[GGA-PBE] rutile tin dioxide, neutral F_i defect, 24-atom supercell: total spin moment ms of the cell = 1 μ_B, highest spin magnetic moment among all atomic sites = 0.334 μ_B
[GGA-PBE] tetragonal VPbO3 (#99), N_O defect (1-fold site), 1 in every 18 substituted: total spin moment ms of the cell = 1 μ_B, highest spin magnetic moment among all atomic sites = 0.985 μ_B
[MACE-MPA-0 (machine-learned potential)] rhombohedral ordered Al0.8Ga0.2As0.6Sb0.4 (#160): bulk modulus B = 61 GPa
[HSE06@PBE] orthorhombic Al2InSb3 (#44), (100)-oriented surface, 8.9 Å thick film: electron affinity = 3.69 eV
[SCAN] trigonal tungsten mononitride (WN) (#156), neutral B_i defect, biaxially strained by +1% in the (0001) plane, cell of 36 atoms: density of states N(E) averaged over approximately EF ± 0.4 eV = 0.413 states/eV per atom
[MACE-MPA-0+D3(BJ) (machine-learned potential)] rhombohedral ScSbSe2Te (#160), 2D form, 1-layer: heat of formation = -0.74 eV atom⁻¹
[GGA-PBEsol] monoclinic ordered Cd0.6Hg0.2Zn0.2Te (#8), (010)-oriented surface, 9.1 Å thick film: electron affinity = 3.90 eV
[r²SCAN] PtPdGeSi (P21/m) (remark: doubtful: it includes the strain energy of another functional's geometry): heat of formation = -0.53 eV atom⁻¹